A neutral missing chlorine atom (v_Cl) in ScSr2O3Cl in No. 129 (28-atom host supercell) was studied in DD-RSH-CAM, where its net μ_spin per cell equals 1 μ_B and its highest spin magnetic moment among all atomic sites equals 0.039 μ_B.

Sn substituting for Si in CaCo2SiGe in I4mm (1 in 5) was studied in DFT (PBEsol), where its substitution energy equals 1.4 eV.

Within r2SCAN meta-GGA, a molybdenum dopant on a vanadium site (Mo_V) in strontium silver vanadium oxide SrAgVO4 in No. 11 (1 in every 4 substituted) is found to have a substitution energy of 2.7 eV.

Nb substituting for V in VP2O7 in P21 (1 in 4) was studied in SOGGA (remark: doubtful: it includes the strain energy of another functional's geometry), where its substitution energy equals -1.8 eV.

the intermetallic Fe3CoNi (110) surface in No. 99 (3.5 Å slab) was studied in vdW-DF-C09, where its E_vac − EF equals 4.5 eV.

The (0001) surface of NbGe2 in P6422 (9.0 Å film) was studied in HSE06 hybrid DFT, where its density of electronic states g(E) within roughly 0.2 eV on either side of the Fermi level equals 0.636 states/eV per atom.

Within DFT-LDA, the (001) surface plane of calcium gallium silicide Ca3Ga4Si2 in No. 12 (16.5 Å slab) (remark: doubtful: it includes the strain energy of another functional's geometry) is found to have a γ_surf of 0.9 J/m^2.

Within DFT (PBEsol), the barium scandium oxide Ba3ScO in No. 221 is found to have a bulk modulus B of 30 GPa.